Calculated properties

r2SCAN gives trigonal SnLiRbCl$_{6}$ (No. 149) (at p = 2 GPa) a change in cell volume of -10.06 %.

PBEsol predicts that BaSrAl2Ga2O8 (P-3) has a low-frequency dielectric constant of 21.3.

r2SCAN gives monoclinic VNbTiN$_{3}$ (No. 8) a ρ of 6.655 g/cm3, an average nearest-neighbor distance ⟨d$_{NN}$⟩ of 2.098 Å, an a-axis length of 7.385 Å, a lattice parameter b of 2.869 Å, a cell parameter along the c axis of 5.659 Å and a lattice angle β of the conventional cell of 103.4 deg.

PBEsol+D3 predicts that monoclinic GeCdSn$_{2}$SbAs$_{3}$ (No. 8) has a calculated band gap of 0.00 eV.

PBEsol gives orthorhombic MoLaN$_{3}$ (No. 26) (uniaxial ε_[010] = +1.6%, ε$_{⊥}$ = 0) a calculated band gap of 0.34 eV.

PBEsol predicts that orthorhombic Rh$_{3}$Pt (No. 25) (lattice parameters set to PtAu$_{3}$ values) has a density of electronic states g(E) within roughly 0.2 eV on either side of the Fermi level of 2.340 states/eV per atom, a mean carrier speed at the Fermi energy of 2.553 10⁵ m/s, an unscreened plasma energy averaged over polarisation directions of 6.368 eV and a bulk resistivity × MFP, directional mean of 4.349 10⁻¹⁶ Ω m².

PET-OMAD-S (machine-learned potential) gives orthorhombic ZnPb$_{3}$SSe$_{3}$ (No. 38) a shear modulus (VRH average) of 15.04 GPa, a Young's modulus (Voigt–Reuss–Hill average) of 39.80 GPa, a highest zone-center phonon frequency of the computed cell of 232.0 1/cm, a Poisson's ratio (Voigt–Reuss–Hill average) of 0.323, a polycrystalline longitudinal sound velocity of 2.797 km s⁻¹ and a v$_{t}$ (polycrystal) of 1.429 km s⁻¹.

r2SCAN gives trigonal AlBaAs$_{2}$O$_{8}$ (No. 164) (lattice parameters set to BaAlP$_{2}$O$_{8}$ values) a density of electronic states g(E) within roughly 0.4 eV on either side of the Fermi level of 0.519 states/eV per atom.

SevenNet-l3i5+D3(BJ) (machine-learned potential) predicts that cubic LiNbF$_{6}$ (lithium hexafluoroniobate) (No. 225) has a formation enthalpy of -3.09 eV per atom.

r2SCAN predicts that tetragonal NbLaBa$_{2}$O$_{6}$ (No. 87) (uniaxially strained by -0.8% along [100]) (remark: without LO-TO splitting) has a maximum zone-center phonon frequency (no LO-TO splitting) of 769 1/cm.

HSEsol gives monoclinic Fr$_{3}$At$_{2}$IBr$_{3}$Cl$_{3}$ (No. 8) (remark: doubtful: it includes the strain energy of another functional's geometry) a mixing enthalpy with respect to R3m FrIBrCl and R3m FrAtBrCl of 0.119 meV per atom.

PBEsol gives PbBiF5 (C2/c) (remark: without LO-TO splitting) a maximum zone-center phonon frequency (no LO-TO splitting) of 478 1/cm.